NaMg₂GaS₄ (I4̄2m) by DFT-r2SCAN → mean electron effective mass 0.30 electron masses